Simulation summary

Crystal & System & Functional & Remark & Result \\
\hline
otherwise H-terminated Si(001)-2×1 with −1.5% in-plane strain & reaction Cl* + H* → HCl(g) (recombinative desorption) with one atom from each of two neighbouring top atoms that aren't dimerised (SiH-Cl and SiH-H), 2.29 nm² cell & transition-state theory on rev-vdW-DF2//r2SCAN+rVV10 & r2SCAN+rVV10 missed its lab check on barriers; a lower path may exist & log10 of the rate constant of crossing the barrier in s⁻¹ (400 °C) -1.1; log10 of the rate constant of crossing the barrier in s⁻¹ (600 °C) 2.1; log10 of the rate constant of crossing the barrier in s⁻¹ (800 °C) 4.2; log10 of the rate constant of crossing the barrier in s⁻¹ (1000 °C) 5.6 \\
low-cristobalite SiO2(101) with 4.9 F per nm² & etch step (*O)2SiF2 + HF(g) + H2O(g) → (*O)SiF3 + *OH + H2O(g) (HF breaking the Si-O back bond, with H2O as the proton's relay; once the site has reacted with 1 HF), 1.63 nm² cell & transition-state theory on ωB97M-V//r2SCAN+rVV10 with a CCSD(T) cluster correction & r2SCAN+rVV10 missed its lab check on barriers & log10 of the rate constant of crossing the barrier in s⁻¹ (from the adsorbed state, 25 °C) -3.1; log10 of the rate constant of crossing the barrier in s⁻¹ (from the adsorbed state, 250 °C) 2.6; log10 of the rate constant of crossing the barrier in s⁻¹ (from the adsorbed state, 600 °C) 5.6 \\
(0001)-oriented beta-Si3N4 with surface concentrations of 6.0 NH2/nm2 and 6.0 NH/nm2 & reaction N-H* + AlMe2(OiPr) → N-AlMe2* + iPrOH (first ligand exchange), 1.50 nm² cell & transition-state theory on rev-vdW-DF2//r2SCAN+rVV10 & r2SCAN+rVV10 missed its lab check on barriers; the products lie above the transition state & log10 of the rate constant of crossing the barrier in s⁻¹ (from the adsorbed state, 100 °C) 0.2; log10 of the rate constant of crossing the barrier in s⁻¹ (from the adsorbed state, 200 °C) 2.9; log10 of the rate constant of crossing the barrier in s⁻¹ (from the adsorbed state, 300 °C) 4.6; log10 of the rate constant of crossing the barrier in s⁻¹ (from the adsorbed state, 400 °C) 5.8 \\
Si(001)-(2×1):H & reaction H* + H* → H2(g) (recombinative desorption) at neighbouring atoms of two dimers in one row (Ge-H and Ge-H), 2.36 nm² cell & transition-state theory on HSE06-D3(BJ)//r2SCAN+rVV10 & r2SCAN+rVV10 missed its lab check on barriers & log10 of the rate constant of crossing the barrier in s⁻¹ (400 °C) 1.4; log10 of the rate constant of crossing the barrier in s⁻¹ (600 °C) 4.4; log10 of the rate constant of crossing the barrier in s⁻¹ (800 °C) 6.2; log10 of the rate constant of crossing the barrier in s⁻¹ (1000 °C) 7.5 \\
fluorinated α-Al2O3(0001) with 15.3×10¹⁴ F/cm² & ligand transfer F* + Al(CH3)3 → CH3* + AlF(CH3)2, which hands CH3 to a top Al atom (originally bonded to 3 O and 3 F), 1.37 nm² cell & transition-state theory on HSE06-D3(BJ)//r2SCAN+rVV10 & r2SCAN+rVV10 missed its lab check on barriers; a surface atom is also pulled from its site; the products lie above the transition state & log10 of the rate constant of crossing the barrier in s⁻¹ (from the adsorbed state, 150 °C) -5.0; log10 of the rate constant of crossing the barrier in s⁻¹ (from the adsorbed state, 250 °C) -1.5; log10 of the rate constant of crossing the barrier in s⁻¹ (from the adsorbed state, 350 °C) 0.8 \\
otherwise H-covered 4H-SiC(000-1) with bilayer steps & reaction SiCl4(g) → SiCl3* + Cl* (dissociative adsorption) at two neighbouring atoms of a step's edge (bare Si and bare Si), 2.62 nm² cell & transition-state theory on r2SCAN+rVV10 & this method missed its lab check on barriers; a spin crossing wasn't calculated; its electronic state is in doubt & log10 of the rate constant of crossing the barrier in s⁻¹ (from the adsorbed state, 1100 °C) 10.9 \\
clean Ge(001)-2×1, strained by −3.0% in its plane & reaction BH3(g) → BH2* + H* (dissociative adsorption) at the two atoms of one dimer (bare Ge and bare Ge), 2.41 nm² cell & transition-state theory on HSE06-D3(BJ)//r2SCAN+rVV10 & r2SCAN+rVV10 missed its lab check on barriers & log10 of the rate constant of crossing the barrier in s⁻¹ (from the adsorbed state, 300 °C) 12.0; log10 of the rate constant of crossing the barrier in s⁻¹ (from the adsorbed state, 400 °C) 12.2; log10 of the rate constant of crossing the barrier in s⁻¹ (from the adsorbed state, 500 °C) 12.3 \\
hydroxylated wurtzite ZnO(0001), with 5.6 bridging OH per nm² & etch step *Zn + *OH + HF(g) → *Zn-F + H2O(g) (HF turning OH into H2O), 1.08 nm² cell & transition-state theory on HSE06-D3(BJ)//r2SCAN+rVV10 & not checked against measurements; a higher saddle may lie on the way; the polar slab has an unscreened field; the products lie above the transition state; the saddle covers only a later part of the step & log10 of the rate constant of crossing the barrier in s⁻¹ (from the start of the path, 25 °C) 8.9; log10 of the rate constant of crossing the barrier in s⁻¹ (from the start of the path, 250 °C) 10.7; log10 of the rate constant of crossing the barrier in s⁻¹ (from the start of the path, 600 °C) 11.6 \\